First-principles data

PBEsol at r2SCAN's lattice gives a Na dopant on a Ga site in GaN (gallium mononitride) (trigonal C_3v center, charge q = -2) a mean distance from Na to 4 N neighbours (for the defect's Na) of 2.199 Å.